Sr2PoS (P4/mmm) by r²SCAN -> computed band gap 2.25 eV
Zr6C5 (C2/m, #12) by mBEEF -> computed band gap 0.00 eV
Ru4Co5Ir3 (C2) by TM -> computed band gap 0.00 eV
CuZr4Sc (P4/mmm, #123), (110) surface, d_slab = 8.9 Å by HSE06 -> computed band gap 0.00 eV